## the aqueous cleavage of the Zr-N bond of Zr(OH)3-NHZr(OH)3 (a cluster model of the oxidised surface of a nitride of Zr) by HF with H3O⁺, 3 further explicit waters, etchant at 1 mol/L, its parts already together, a path on which the metal first binds the new group
r2SCAN-D4/SMD//B3LYP-D4 results
remark: this method missed its lab check; includes the metal's uptake of water; the metal may hold too few waters; forms with a further bridge, which can be much lower, were left out
Gibbs free energy of association of the separated reactants into the reactant complex at 25 °C: -189.7 kJ mol⁻¹
ΔG(separated reactants → TS2) for Zr–N bond cleavage with 2 transfers of H at 25 °C: -176.4 kJ mol⁻¹
ΔG(separated reactants → product complex) at 25 °C: -301.0 kJ mol⁻¹

## Ge-O bond breaking by H2O2(aq), without O-O scission, in SiGe modeled as a Ge(SiH3)3-OH cluster, direct mechanism with no adduct intermediate, 3 additional explicit waters, etchant concentration 1 mol/L
r2SCAN-D4/SMD//B3LYP-D4 results
remark: this method missed its lab check
Gibbs free energy of association of the separated reactants into the reactant complex at 25 °C: 14.4 kJ mol⁻¹
ΔG_TS vs. isolated reactants (Ge–O formation + Ge–O scission + 4 H transfers, T = 25 °C): 82.7 kJ mol⁻¹
ΔG(separated reactants → product complex) at 25 °C: 13.0 kJ mol⁻¹

## aqueous oxidation of the Si-B bond of SiF3-BH3⁻ (a cluster model of boron-doped silicon) by peracetic acid, stepwise oxidation mechanism, 3 additional explicit waters, etchant concentration 1 mol/L
r2SCAN-D4/SMD//B3LYP-D4 results
remark: this method missed its lab check
Gibbs free energy of association of the separated reactants into the reactant complex at 25 °C: 23.4 kJ mol⁻¹
ΔG(INT) vs. separated reactants (adduct, 25 °C): 79.2 kJ mol⁻¹
G(TS2) − G(separated reactants) at 25 °C (TS2: B–O formation, Si–B and O–O cleavage, H transfer): 69.6 kJ mol⁻¹
ΔG(separated reactants → product complex) at 25 °C: -427.3 kJ mol⁻¹

## the aqueous oxidation of the Ge-Si bond of Ge(OH)-Si at a corner of a ten-atom cage cut from silicon and capped with H, as on a (111) face, with Si elsewhere (a cluster model of SiGe) by peracetic acid, 3 further explicit waters, etchant at 1 mol/L, multistep oxidation
LC-ωPBE-D3(BJ)/SMD//B3LYP-D4 results
remark: this method missed its lab check
Gibbs free energy of association of the separated reactants into the reactant complex at 25 °C: 9.3 kJ mol⁻¹
free energy of the Si–O bond-forming transition state TS1 relative to the isolated reactants at 25 °C: 80.0 kJ mol⁻¹
relative Gibbs energy of the intermediate (bond unbroken, 25 °C, separated reactants = 0): 65.8 kJ mol⁻¹
Gibbs energy of the second transition state relative to the separated reactants (Ge-O forms, Ge-Si breaks and O-O breaks, 25 °C): 98.9 kJ/mol
ΔG(separated reactants → product complex) at 25 °C: -406.2 kJ mol⁻¹